Calculations on Ti3Al (P63/mmc) with r²SCAN yield a density of 4.28 g/cm³, an energy above competing phases of -41 meV/atom, a cohesive energy of 4.71 eV/atom and a states at Fermi level of 0.53 per eV per atom. Experiment gives Ti3Al (P63/mmc) a density of 4.3 g/cm³ (stoichiometric binary).